| crystal | case | functional | remark | result |
|---|---|---|---|---|
| amorphous Al2O3 with 7.2 OH/nm² | reaction O-[C4H12NSi]* + AlMe3 → O-AlMe2* + [C4H12NSi]Me (AlMe3 = trimethylaluminium) at a full inhibitor layer of bis(dimethylamino)dimethylsilane (bound by SiMe2(NMe2)2 + H* → SiC4H12N* + C2H7N; 1.8 per nm²), A = 1.11 nm², P = 10 Pa | transition-state theory on r2SCAN+rVV10 | not checked against measurements; from a constrained structure, not a true saddle; one patch of a glass that a learned potential made; the slab has a lower form; with estimated vibrations | log10(r_net / s⁻¹) per site at 150 °C, competing reactions neglected -9.8; log10(r_net / s⁻¹) per site at 250 °C, competing reactions neglected -5.5; log10(r_net / s⁻¹) per site at 350 °C, competing reactions neglected -4.4 |
| restructured clean m-HfO2(001) after adsorption of 11.4 HF molecules per nm² | removal of one surface atom as HfF4(g), 1.05 nm^2 surface supercell | rev-vdW-DF2//r2SCAN+rVV10 | not checked against measurements; a rebuilt layer, which a real surface needn't reach; an upper bound | E_removal (easiest site found, any ligands from the surface) 3.74 eV |
| gas-phase reaction Zr(iPr)(NMe2)3 → ZrH(NMe2)3 + propene | - | ωB97M-V//PBE0-D3(BJ) | not checked against measurements | reaction enthalpy ΔH_r at T = 298 K 95.1 kJ mol⁻¹; ΔG (298 K, 1 bar) 46 kJ mol⁻¹; ΔG (500 K, 1 bar) 11 kJ mol⁻¹; ΔG (700 K, 1 bar) -24 kJ mol⁻¹ |
| dissociative electron ionisation of isolated MgH(NH2) (products: MgH, NH2⁺, 2 e⁻) | - | B2GP-PLYP-D3(BJ)//ωB97X-D3(BJ) | not checked against measurements | thermochemical reaction threshold ΔE(0 K) 14.67 eV |